First-principles data

Within r2SCAN, CuW2N3 in P-6m2 is found to have a volume of 10.8 Å3/atom.
Within r2SCAN, Ba4Mg2B3C9O15N9 in R3 (gap: HSE06, wavelength: 589, thickness: 500) is found to have a theoretical Kane energy EP of the lowest direct interband transition of 0.06 eV.